DFT results

amorphous InGaZnO₄ generated with a cooling rate of 270 K/ps, O atom (bonded to 2 In, 1 Ga and 1 Zn at 1.84 to 2.35 Å), undefected host, quenched structure no. 4 by HSE06 on r2SCAN geometries (remark: such values missed their lab check; a learned potential made the glass) → nuclear quadrupole coupling constant C_Q of ¹⁷O -1.94 MHz